Computed values

iridium nickel tin germanide (Ir<sub>7</sub>NiSnGe<sub>3</sub>) (space group Cm, #8) was studied in HSEsol (remark: doubtful: it includes the strain energy of another functional's geometry), where its formation energy referenced to the C2/m phases of Ir<sub>7</sub>NiGe<sub>4</sub> and Ir<sub>7</sub>NiSn<sub>4</sub> equals 18.83 meV atom⁻¹.